The sulfur–titanium complex (S_O–Ti_Hf) in monoclinic hafnium(IV) oxide (charge +1, spin 1/2, on the O site with 3 Hf at a mean 2.08 Å, about C1 symmetry, nucleus: O with 4 Hf at 2.15 to 2.26 Å, 2.89 Å from the atom with the most spin) was studied in HSE06 (remark: this charge is never the stable one), where its p-projected spin magnetization within the atom's PAW sphere equals 0.028 electrons.

Within HSE06, the germanium–niobium complex (Ge_Zr–Nb_Zr) in m-zirconium(IV) oxide (charge 0, spin 1/2, about C1 symmetry, nucleus: O with 1 Ge at 1.84 Å and 2 Zr at 2.07 to 2.17 Å, 1.84 Å from the atom with the most spin) (remark: this charge is never the stable one) is found to have a p-projected spin magnetization within the atom's PAW sphere of 0.066 electrons.

The germanium–hydrogen complex (Ge_Al–Hᵢ) in AlN (aluminium nitride) (charge +1, spin 1/2, about Cs symmetry, nucleus: N with 4 Al at 1.88 to 1.90 Å, 2.29 Å from the atom with the most spin, mean of 2 alike) was studied in HSE06 (remark: this charge is never the stable one), where its p-projected spin magnetization within the atom's PAW sphere equals 0.044 electrons.

The oxygen–vacancy complex (O_N–V_B) in c-boron nitride (charge 0, spin 1, about C3v symmetry, nucleus: N with 4 B at 1.56 to 1.58 Å, 2.46 Å from the atom with the most spin, mean of 6 alike) was studied in HSE06, where its p-projected spin magnetization within the atom's PAW sphere equals 0.027 electrons.